With PET-OMat-S (machine-learned potential), we obtain for Hg$_{8}$S$_{4}$Te$_{3}$Se [P3m1, #156] a V/N of 31.1 Å3/atom.
Calculations on AsBi$_{3}$ [Cm, #8] with DFT-r2SCAN yield an average DOS within approximately ±0.2 eV of the Fermi level of 0.228 states/eV per atom and a mean Fermi speed of 7.685 10⁵ m/s.
When HfO2 (monoclinic, P21/c) is measured, the formation enthalpy is -1144.7 kJ/mol (298 K). With DFT-PBE, we obtain for cubic HfO$_{2}$ [Fm$\bar{3}$m, #225] (remark: doubtful) a formation energy from the elements of -3.39 eV per atom.
Calculations on Sc$_{2}$GaAlO$_{6}$ [Cm, #8] (P = 5 GPa) with DFT-PBE yield a V/N of 10.9 Å3/atom.